{"compound": "Au2Ag7In3", "space_group": "Amm2", "method": "PET-MAD-S 1.6 (machine-learned potential)", "elastic Debye temperature [K]": 168.2}